Simulation summary

r2SCAN gives CaRuRhSi2 (I-4m2, tetragonal) a formation energy of -0.9 eV/atom.
r2SCAN gives Y3Pd2Zn4 (C2/m, monoclinic) a formation energy of -0.6 eV/atom.
r2SCAN+U predicts that CrV(PO4)2F2 (P-1) has a formation energy of -2.5 eV/atom.
r2SCAN predicts that Y3Mg3CuAgAu (P-6, hexagonal) has a formation energy of -0.4 eV/atom.
r2SCAN+rVV10 predicts that NdSbOSe2 (P4/nmm, tetragonal) has a formation energy of -1.8 eV/atom.
r2SCAN predicts that Cs4Ga5Al (C2, monoclinic) has a formation energy of -0.1 eV/atom.
r2SCAN+U predicts that Ni2CoFe3(PO4)6 (R3, rhombohedral) has a formation energy of -2.0 eV/atom.
r2SCAN predicts that HfGa2Al8 (Immm) has a formation energy of -0.1 eV/atom.
r2SCAN predicts that Cu6OF11 (P1, triclinic) has a formation energy of -1.7 eV/atom.
r2SCAN gives BaPtAuIn (R3m, rhombohedral) a formation energy of -0.7 eV/atom.
r2SCAN+rVV10 predicts that C32H30Cu2N6O6 (P-1) has a formation energy of -0.2 eV/atom.
r2SCAN gives CoGaRhS4 (P4122, tetragonal) a formation energy of -0.6 eV/atom.
r2SCAN predicts that HfCo3Al2 (P-3m1, trigonal) has a formation energy of -0.5 eV/atom.
r2SCAN+rVV10 predicts that C7H19CoN12 (P-1) has a formation energy of 0.0 eV/atom.
r2SCAN+rVV10 gives Ba2ScBi2 (Ibam) a formation energy of -1.0 eV/atom.
r2SCAN gives LaYAl2 (Imm2, orthorhombic) a formation energy of -0.4 eV/atom.
r2SCAN+U predicts that Rb2PuCl6 (Cmc21) has a formation energy of -2.2 eV/atom.
r2SCAN+rVV10 gives SiCCl3F3 (C2/m, monoclinic) a formation energy of -1.6 eV/atom.
r2SCAN gives Sc3Zn2In3 (P-62m, hexagonal) a formation energy of -0.5 eV/atom.
r2SCAN+U gives double perovskite Ba2NiMoO6 (Fm-3m) a formation energy of -2.5 eV/atom.
r2SCAN gives Y2ZrP3 (I4/mmm, tetragonal) a formation energy of -1.7 eV/atom.
r2SCAN+rVV10 gives Tl8I4Br3F (C2/m, monoclinic) a formation energy of -0.9 eV/atom.
r2SCAN predicts that Y3NbPt12 (P4/mmm, tetragonal) has a formation energy of -1.0 eV/atom.
r2SCAN predicts that HfVCo4 (F-43m, cubic) has a formation energy of -0.1 eV/atom.